SCAN predicts that Ca2ZnSi (Amm2) has a density of electronic states g(E) within roughly 0.2 eV on either side of the Fermi level of 0.440 states/eV per atom and a mean Fermi speed of 4.029 10⁵ m/s.
PBEsol gives Hf4RuAlC2 (P-6m2) a density of electronic states g(E) within roughly 0.2 eV on either side of the Fermi level of 0.542 states/eV per atom, an arithmetic mean of the Voigt and Reuss shear moduli of 101.9 GPa, an E_VRH of 253.5 GPa, an elastic stiffness coefficient c11 of 310.0 GPa, an elastic stiffness coefficient c12 of 81.20 GPa and an elastic stiffness coefficient c13 of 99.53 GPa.
LDA gives PdPtTiZn (I-4m2) (lattice fixed to that of ScPtPdZn) a density of electronic states g(E) within roughly 0.2 eV on either side of the Fermi level of 0.752 states/eV per atom and a mean Fermi speed of 1.970 10⁵ m/s.
r2SCAN gives CHf2S MAX phase a density of electronic states g(E) within roughly 0.2 eV on either side of the Fermi level of 0.180 states/eV per atom.
HSE06 predicts that CoIrW2 (I4/mmm) has a density of electronic states g(E) within roughly 0.2 eV on either side of the Fermi level of 0.332 states/eV per atom, a mean Fermi speed of 8.716 10⁵ m/s, an arithmetic mean of the Voigt and Reuss shear moduli of 181.3 GPa, an E_VRH of 462.0 GPa, an elastic stiffness coefficient c11 of 485.2 GPa and an elastic stiffness coefficient c12 of 321.9 GPa.
PBEsol gives ordered Sn0.25Si0.75 (P-6m2) (lattice fixed to that of GeSi3) a density of electronic states g(E) within roughly 0.2 eV on either side of the Fermi level of 0.132 states/eV per atom.
r2SCAN+rVV10+SOC predicts that AsBiSb2Sc4 (P2/m) (under biaxial strain of -3.6% in the (001) plane) has a density of electronic states g(E) within roughly 0.2 eV on either side of the Fermi level of 0.176 states/eV per atom.
HSE06 gives AgMg2Zr2 (I4/mmm) a density of electronic states g(E) within roughly 0.2 eV on either side of the Fermi level of 0.446 states/eV per atom.
HSE06 gives GeSi8C (R3m) a density of electronic states g(E) within roughly 0.2 eV on either side of the Fermi level of 0.022 states/eV per atom, an arithmetic mean of the Voigt and Reuss shear moduli of 67.70 GPa, an E_VRH of 166.7 GPa, an elastic stiffness coefficient c11 of 186.7 GPa, an elastic stiffness coefficient c12 of 60.22 GPa and an elastic stiffness coefficient c13 of 49.46 GPa.
OFR2 predicts that Rh2ScZr (P4/mmm) has a density of electronic states g(E) within roughly 0.2 eV on either side of the Fermi level of 0.777 states/eV per atom.
r2SCAN+rVV10 predicts that Ti5MoCo4 (P4/mmm) (+0.75% biaxial strain in the (110) plane) has a density of electronic states g(E) within roughly 0.2 eV on either side of the Fermi level of 0.990 states/eV per atom, a strain energy per atom of 1.261 meV atom⁻¹ and a mean in-plane normal stress in the tension-positive convention of 1.935 GPa.
r2SCAN predicts that Ir2NiSi3Ti3 (P-62m) has a density of electronic states g(E) within roughly 0.2 eV on either side of the Fermi level of 0.859 states/eV per atom.
vdW-DF gives AsHf3Ta (Pm-3m) a density of electronic states g(E) within roughly 0.2 eV on either side of the Fermi level of 0.781 states/eV per atom.
HSE06 predicts that Mo3RhTi4 (Pmmm) has a density of electronic states g(E) within roughly 0.2 eV on either side of the Fermi level of 0.979 states/eV per atom.
HSEsol predicts that Ti2Au3 (C2/m) has a density of electronic states g(E) within roughly 0.2 eV on either side of the Fermi level of 0.586 states/eV per atom, a degree of spin polarisation around EF of 14.44 % and a highest spin magnetic moment among all atomic sites of 1.108 μB.
vdW-DF gives Al3Rh4Ti (P4/mmm) a density of electronic states g(E) within roughly 0.2 eV on either side of the Fermi level of 0.534 states/eV per atom.
HSE06 predicts that NiGe2 (nickel digermanide) (I4/mcm) has a density of electronic states g(E) within roughly 0.2 eV on either side of the Fermi level of 0.335 states/eV per atom.
SOGGA predicts that ordered Sr0.5Ca0.5PtGa (P-3m1) has a density of electronic states g(E) within roughly 0.2 eV on either side of the Fermi level of 0.580 states/eV per atom.
r2SCAN gives HfS (F-43m) a density of electronic states g(E) within roughly 0.2 eV on either side of the Fermi level of 1.117 states/eV per atom, a mean Fermi speed of 3.416 10⁵ m/s and a total energy with respect to the P-6m2 structure of 791.0 meV atom⁻¹.
HSE06 gives BaGeNiSn2 (I4mm) (lattice fixed to that of SrNiSn2Ge) a density of electronic states g(E) within roughly 0.2 eV on either side of the Fermi level of 0.288 states/eV per atom.
PBEsol gives Al2Ta (P4/nmm) a density of electronic states g(E) within roughly 0.2 eV on either side of the Fermi level of 0.853 states/eV per atom, a ħω_p (directional average) of 4.725 eV, an ωp (basal plane) of 5.000 eV, a c-axis Drude plasma frequency of 4.120 eV, a ⟨ρλ⟩ (orientational average) of 9.815 10⁻¹⁶ Ω m² and an in-plane ρ0 × λ (⊥ c) of 8.650 10⁻¹⁶ Ω m².
rSCAN predicts that AlZr2 (I4/mcm) (uniaxially strained by +3% along [100]) has a density of electronic states g(E) within roughly 0.2 eV on either side of the Fermi level of 1.097 states/eV per atom.
LDA gives Hf2NSn (R-3m) a density of electronic states g(E) within roughly 0.2 eV on either side of the Fermi level of 0.489 states/eV per atom and a mean Fermi speed of 5.896 10⁵ m/s.
HSEsol gives MgNi2Pd3 (P-3m1) a density of electronic states g(E) within roughly 0.2 eV on either side of the Fermi level of 0.332 states/eV per atom, a degree of spin polarisation around EF of -56.31 % and a highest spin magnetic moment among all atomic sites of 1.350 μB.
r2SCAN+SOC predicts that CuRuSnZn (F-43m) has a density of electronic states g(E) within roughly 0.2 eV on either side of the Fermi level of 0.492 states/eV per atom and a mean Fermi speed of 6.169 10⁵ m/s.
optB88-vdW gives Co2Ge2Zr (I4/mmm) (under biaxial strain of -0.8% in the (110) plane) a density of electronic states g(E) within roughly 0.2 eV on either side of the Fermi level of 0.651 states/eV per atom.
r2SCAN+SOC predicts that CaYRh2 (Fm-3m) has a density of electronic states g(E) within roughly 0.2 eV on either side of the Fermi level of 0.351 states/eV per atom and a mean Fermi speed of 8.125 10⁵ m/s.
TM gives ordered Ba0.5Sr0.5NbO3 (Fm-3m) (under 2.5 GPa) a density of electronic states g(E) within roughly 0.2 eV on either side of the Fermi level of 0.245 states/eV per atom.
mBEEF predicts that InPt5 (P-62m) (under biaxial strain of -0.8% in the (0001) plane) has a density of electronic states g(E) within roughly 0.2 eV on either side of the Fermi level of 1.057 states/eV per atom, a strain energy per atom of 2.090 meV atom⁻¹ and a mean in-plane normal stress in the tension-positive convention of -2.523 GPa.
PBEsol predicts that AlCu2Si (Fm-3m) (remark: doubtful) has a density of electronic states g(E) within roughly 0.2 eV on either side of the Fermi level of 0.494 states/eV per atom and a mean Fermi speed of 8.810 10⁵ m/s.
HSE06 gives VIr2Zn (P4/mmm) (at 2 GPa) a density of electronic states g(E) within roughly 0.2 eV on either side of the Fermi level of 0.483 states/eV per atom and a mean Fermi speed of 6.132 10⁵ m/s.
LDA predicts that GeNbSi5Ti2 (C2) has a density of electronic states g(E) within roughly 0.2 eV on either side of the Fermi level of 0.308 states/eV per atom.